Simulation summary

| Formula | Space group | Theory | ρ [g/cc] | Crystal binding energy relative to isolated atoms [eV atom⁻¹] | measured |
|---|---|---|---|---|---|
| β-vanadium pentoxide | P2_1/m, no. 11 | r2SCAN+rVV10 | 3.87 | 5.94 | V2O5 (Pmmn): density = 3.352 g/cm³ (295.8 K), cohesive energy = 5.56 eV per atom |